Simulation summary

* Ba2YS3 (C2/m), at 600 K: r²SCAN+rVV10 (remark: metallic, and in good metals electrons carry most of the heat; the lattice part leaves out scattering by electrons, so may be too high) lattice thermal conductivity along the a axis 3.0 W m-1 K-1, b-direction phonon thermal conductivity k$_{ph}$ 2.9 W m-1 K-1, lattice part of the thermal conductivity along c 2.8 W m-1 K-1
* AgGaCr4Se8 (F-43m), at 600 K: DFT (r2SCAN) lattice component of thermal conductivity (κ$_{l}$) 2.6 W m-1 K-1, isotopically pure lattice thermal conductivity 2.6 W m-1 K-1, lattice thermal conductivity at a grain size of 100 nm 1.6 W m-1 K-1, lattice contribution to the thermal diffusivity 1.4 mm²/s, volumetric heat capacity at constant volume 1.89 MJ/(m³ K), anharmonic linewidth/frequency (heat-capacity-weighted, %) 2.4